Computed values

Compound, System, Theory, Remark, Result
"indium zinc oxide (amorphous, 1 In per 5 Zn)", interstitial H (charge +1), r²SCAN, not checked against measurements; a learned potential made the glass; with the core hole its sign may differ; some sites include a lasting rearrangement of the glass, "1σ scatter of initial-state O 1s core-level binding-energy shifts over 27 sites, each averaged over the O (excluding hydroxyl O) within 4 Å of the defect, with respect to the same atoms in the defect-free structure 0.10 eV"
amorphous In-Ga-Zn-O (In:Ga:Zn = 2:1:1), interstitial H (charge -1; with two electrons trapped on metals), r²SCAN, not checked against measurements; a learned potential made the glass; with the core hole its sign may differ; most sites may ionize in a larger cell; some sites aren't minima in HSE06; most sites include a lasting rearrangement of the glass; most sites are probably less stable than at charge +1, "1σ scatter of initial-state O 1s core-level binding-energy shifts over 33 sites, each averaged over the O (excluding hydroxyl O) within 4 Å of the defect, with respect to the same atoms in the defect-free structure 0.12 eV"
"indium zinc oxide (amorphous, 1 In per 3 Zn)", interstitial H (charge -1; with two electrons trapped on metals), r²SCAN, not checked against measurements; a learned potential made the glass; with the core hole its sign may differ; most sites may ionize in a larger cell; most sites include a lasting rearrangement of the glass; most sites are probably less stable than at charge +1, "1σ scatter of initial-state O 1s core-level binding-energy shifts over 29 sites, each averaged over the O (excluding hydroxyl O) within 4 Å of the defect, with respect to the same atoms in the defect-free structure 0.09 eV"